First-principles data

* diffusion of the interstitial N along the coincidence interface of Al-terminated θ-CuAl2(001) with TiN(001), 1:4 coincidence cell, rotation angle 0°, TiN strained by 0.3% and 0.3%: DFT (PBEsol) (remark: the same calculation in r2SCAN missed its lab check; an idealized interface) segregation energy of the defect from the CuAl$_{2}$ lattice interior (negative = trapped at the boundary) -0.05 eV
* monoclinic ZrO2 (P21/c), Pd on Zr's site, net spin 1 μB at charge -1 and 0 μB at charge -2, in a metastable form at charge -2: r2SCAN meta-GGA (remark: a lower electronic state was found; such values missed their lab check) relaxation energy in charge state -1, from the equilibrium geometry of charge state -2 0.94 eV, electron–phonon coupling strength (Huang–Rhys factor) in charge state -1, from the geometry of charge state -2 21, effective harmonic phonon energy of the q = -1 potential energy curve in the -1/-2 configuration coordinate diagram 38 meV, relaxation energy in charge state -2, from the equilibrium geometry of charge state -1 0.90 eV, electron–phonon coupling strength (Huang–Rhys factor) in charge state -2, from the geometry of charge state -1 21, effective harmonic phonon energy of the q = -2 potential energy curve in the -1/-2 configuration coordinate diagram 34 meV
* 4H-SiC (P63mc), Al on Si's site next to a vacancy of C, 4H polytype, charge -2, Cs symmetry, local vibrational mode: the highest of 3, mostly of atoms other than the defect's Al, in a phonon gap: PBEsol at r2SCAN's lattice (remark: its lab check passed, but had no case like this) harmonic vibrational frequency 689 1/cm
* ZrB2 (P6/mmm), Cr migration by the vacancy mechanism, on Zr's site, paired with a vacancy of Zr, rich limits set by the pure elements or spontaneous vacancies, ignoring other compounds: optB86b-vdW on r2SCAN geometries (remark: the same calculation in r2SCAN missed its lab check; may not be converged with the cell's size; diffusion in real samples may be far faster) Zr-rich activation energy for diffusion via equilibrium vacancies 10.26 eV, B-rich activation energy for diffusion via equilibrium vacancies 7.10 eV
* reaction Ni(tmeda)Cl* + AlH(CH3)2Cl* → Ni(tmeda)(CH3)Cl* + AlH(CH3)Cl* on Al-terminated NiAl(100), tmeda: tetramethylethylenediamine: harmonic transition-state theory on RPBE//rev-vdW-DF2 (remark: a bond is so stretched that an adsorbate may be little more than its pieces; only an estimate, as no saddle converged) log₁₀(k$_{1}$/s⁻¹), forward step, per site with θ = 1 for each adsorbed reactant, T = 200 °C -0.7, log₁₀(k$_{1}$/s⁻¹), forward step, per site with θ = 1 for each adsorbed reactant, T = 300 °C 1.6, log₁₀(k$_{1}$/s⁻¹), forward step, per site with θ = 1 for each adsorbed reactant, T = 400 °C 3.2, base-10 logarithm of the per-site reverse rate constant in s⁻¹ at 300 °C and unit coverages 2.6
* PH3 adsorbed on α-quartz SiO2(10-10) with 7.6 vicinal silanols per nm², coverage 0.76 per nm², intact: r2SCAN+rVV10 (remark: this method missed its lab check) energy of adsorption, negative when adsorption is favorable -0.32 eV
* elementary step CH$_{2}$NH$_{2}$* → CH$_{2}$* + NH$_{2}$* over Al/Cu-terminated CuAl$_{2}$(101) (θ phase): optB88-vdW//rev-vdW-DF2 (remark: not checked against measurements) surface reaction energy ΔE, each adsorbate in its own cell -0.42 eV
* amorphous In-Ga-Zn-O (In:Ga:Zn = 1:4:1), O atom (neighbours Ga at 1.85 Å (which has 4 O), Ga at 1.88 Å (4 O), Ga at 1.89 Å (4 O); 2.5 Å from the defect) at an O vacancy holding one H (charge +1; as H on metal; the missing O was bonded to 3 Ga; nearest metals Ga at 1.8 Å, Ga at 2.0 Å, Ga at 2.5 Å, Ga at 3.4 Å and In at 3.6 Å): LAK ΔSCF on r2SCAN geometries (remark: not checked against measurements; a learned potential made the glass; without the cell's charged background, about 0.2 eV higher per unit of positive charge) O 1s BE shift vs. mean O BE of the defect-free film 1.04 eV
* monoclinic ZrO$_{2}$, space group P21/c, doped with praseodymium (18.8% of cation sites) and containing 4.69% compensating oxygen vacancies, unstressed, disorder represented by a single Zr$_{26}$Pr$_{6}$O$_{61}$ quasirandom cell: r2SCAN+rVV10 mean net Bader charge of Pr 2.21 e, mean net Bader charge of Zr 2.66 e, mean net Bader charge of O -1.35 e
* bixbyite indium oxide, vacancy-Sn pair (VIn–SnIn), on In bonded to 6 O at 2.18 Å on average and In bonded to 6 O at 2.19 Å on average, magnetization 1 μB per cell at charge +1 and 0 μB per cell at charge 0: DD-r2SCAN (remark: one charge is never the lowest (negative U); such barriers missed their lab check, and real ones can be far lower) classical electron trapping barrier from configuration-coordinate potential energy curves, defect charge +1 before capture 0.02 eV, Marcus barrier height for electron trapping at the defect with charge +1 0.02 eV
* wurtzite GaN (P63mc), Ca on Ga's site next to Fe on Ga's site, charge +1, spin 5/2, about Cs symmetry, nucleus: Ga with 4 N at 1.91 to 1.96 Å, 3.23 Å from the atom with the most spin, mean of 2 alike: HSE06 hybrid DFT (remark: the ground state is unsure; the isotropic part lacks core polarization) ⁶⁹Ga isotropic hyperfine coupling 13.1 MHz, b(⁶⁹Ga) (axial hf term, A∥ = a + 2b) 1.70 MHz
* amorphous In-Ga-Zn-O (In:Ga:Zn = 4:1:1), O atom (neighbours In at 2.07 Å (which has 6 O), In at 2.16 Å (6 O), In at 2.23 Å (6 O), In at 2.41 Å (6 O)), quenched structure 7, no defects, broadening of 1 eV, energy axis shifted so the ZnO peak matches experiment: r2SCAN with half a core hole (remark: such values missed their lab check; a learned potential made the glass) O K-edge absorption threshold (taken at a cross-section of 0.25 Mb) 531.17 eV, absorption-weighted mean photon energy ⟨E⟩ at the O K edge from 528 to 548 eV 538.50 eV, O K-edge XAS peak position (1st of 2 peaks) 533.0 eV, hν at the 2nd of 2 O K-edge absorption maxima 539.8 eV